PBEsol ΔSCF on r²SCAN+rVV10 geometries run on bare Ru(0001), S atom (in CH3O2S; bonded to 2 O and C, and to Ru of the surface) of reacted MeSO3H (split into CH3O2S (on Ru) and OH (on Ru)), coverage 0.99 per nm² (remark: its lab check passed, but had no case like this; other products may be lower) finished: Fermi-referenced S 2p3/2 XPS binding energy calibrated to a single measured peak = 166.10 eV
r²SCAN ΔSCF on r²SCAN+rVV10 geometries run on clean W(110) surface, S atom (bonded to 3 W of the surface) of reacted thiophene (split into C4H4 (on W) and S (on W)), at a coverage of 0.88/nm² (remark: its lab check passed, but had no case like this; other products may be lower) finished: Fermi-referenced S 2p3/2 XPS binding energy calibrated to a single measured peak = 161.62 eV
PBEsol ΔSCF on r²SCAN+rVV10 geometries run on 0.5 ML O(3-fold hollow)/Mo(110)-(2×1), S atom (bonded to H and C, and to 2 Mo of the surface) of intact adsorbed HexSH, at a coverage of 0.89/nm² (remark: its lab check passed, but had no case like this; at best metastable, as a reacted form is lower) finished: Fermi-referenced S 2p3/2 XPS binding energy calibrated to a single measured peak = 163.90 eV
r²SCAN ΔSCF on r²SCAN+rVV10 geometries run on α-cristobalite SiO2(101) with 4.9 single silanols per nm², S atom (in a molecule with no bond to the surface; bonded to H and C; accepting an H bond from O) of intact adsorbed BuSH, coverage 0.61 per nm² (remark: its lab check passed, but had no case like this) finished: S 2p3/2 core-electron binding energy (CEBE) from the adsorbate-free substrate's vacuum level on a scale anchored to one measured line = 169.01 eV
PBEsol ΔSCF on r²SCAN+rVV10 geometries run on bare Rh(111), S atom (bonded to 2 O, and to 2 Rh of the surface) of intact adsorbed SO2, coverage 1.01 per nm² finished: Fermi-referenced S 2p3/2 XPS binding energy calibrated to a single measured peak = 164.94 eV
HSE06 ΔSCF on r²SCAN+rVV10 geometries run on bare Si(100), with buckled dimers (p(2×2)), S atom (bonded to C, and to Si of the surface) of intact adsorbed COS, coverage 0.85 per nm² (remark: its lab check passed, but had no case like this; partly dissociated, with a bond stretched by over 18%) finished: S 2p3/2 core-electron binding energy (CEBE) from the adsorbate-free substrate's vacuum level on a scale anchored to one measured line = 166.75 eV
PBEsol ΔSCF on r²SCAN+rVV10 geometries run on amorphous Al2O3 with a surface OH density of 7.2 nm⁻², S atom (bonded to H and C, and to Al of the surface) of intact adsorbed EtSH, at a coverage of 0.90/nm² (remark: its lab check passed, but had no case like this; one small patch, and a learned potential made the glass; the surface is metastable, as it has a lower form) finished: S 2p3/2 core-electron binding energy (CEBE) from the adsorbate-free substrate's vacuum level on a scale anchored to one measured line = 169.36 eV
RPBE ΔSCF on r²SCAN+rVV10 geometries run on pristine RuAl(110), S atom (bonded to H and C, and to 2 Ru of the surface) of intact adsorbed BuSH, at a coverage of 1.00/nm² (remark: its lab check passed, but had no case like this; at best metastable, as a reacted form is lower) finished: Fermi-referenced S 2p3/2 XPS binding energy calibrated to a single measured peak = 164.10 eV